DFT results

Ca2Pd3AgAs4 [P-4m2], neutral Ag interstitial, 40-atom cell by r2SCAN+D3(BJ)-ATM+SOC → density of states within about 0.4 eV of the Fermi energy 0.335 states/eV per atom
Ta2Nb4Si5 [C2/c] by HSE06 → density of states within about 0.4 eV of the Fermi energy 0.391 states/eV per atom